Calculations on BaAg2AlTe4 [I-42m] with r2SCAN+rVV10 yield a colour CIELAB (L*) of 56, a colour CIELAB (a*) of 1, a colour CIELAB (b*) of -8 and a colour CIELAB (C*) of 8.
With r2SCAN+rVV10, we obtain for Ca2AgSb2 [C2/m, #12] an energy of formation of -0.8 eV/atom.
Calculations on Fe7Si [I4/mmm] with r2SCAN meta-GGA yield a magnetisation of 2.22 T and a spin polarisation at Fermi level of -33 %.
Calculations on V5Rh6Ge [Immm, #71] with r2SCAN meta-GGA yield a volume of 14 Å³/atom.